sulfur impurity at the CSL Σ9 (114)[1$\bar{1}$0] symmetric tilt boundary in fcc iridium, substituting on the most open Ir site, one solute atom per 1.25 nm² by DFT-r2SCAN (remark: this method missed its lab check) => segregation energy relative to a substitutional site in bulk Ir (negative = favorable segregation) -1.13 eV